1. (100)-oriented rutile SnO2 surface (P4_2/mnm, no. 136), 12.1 Å thin film: DFT-PBE electron affinity 6.62 eV; vs experimental value: SnO2 (P42/mnm): electron affinity = 4.3 eV
2. InP, film, in (110) orientation,, ~13 Å thick, outermost P replaced by Sb: HSE06@PBE electron affinity 3.69 eV
3. PbHgSe2 (R3m, no. 160), two-dimensional crystal, layer count 2: PBEsol+D3 (remark: doubtful) electron affinity 5.61 eV
4. PtS2 (P-3m1, no. 164), two-dimensional crystal, layer count 2: PBE+D3(BJ) electron affinity 4.73 eV